DFT results

Compound  Space group  System  Theory  Remark  Formation energy [eV per atom]  lab value
SnHgLi2S2Te2  C2, no. 5  -  DFT-LDA  doubtful: it includes the strain energy of another functional's geometry  -0.62  -
cubic CaSiO3 perovskite  Pm-3m  -  GGA-PBEsol  -  -2.96  CaSiO3 (wollastonite, P-1): formation enthalpy -1630 kJ/mol (298 K, derived from reaction equilibria, phase equilibrium experiments)
cadmium aluminum indium oxide Cd2AlIn3O8  R-3m, no. 166  -  DFT-LDA  doubtful: it includes the strain energy of another functional's geometry  -1.89  -
barium calcium zinc selenide BaCaZnSe3  P1, no. 1  P1 configuration, 67% heteroatomic pairs  GGA-PBEsol  -  -1.50  -
intermetallic La2Ru3CoIn4  P-4m2, no. 115  -  GGA-PBEsol  -  0.03  -
C8H6I2N2  Pca21  -  r²SCAN+D3(BJ)  -  -0.04  -
Li3NbO4  I-42m  -  HSE06 hybrid DFT  -  -2.52  -
Al2PSb  P1, no. 1  -  SevenNet-0 (machine-learned potential)  -  -0.36  -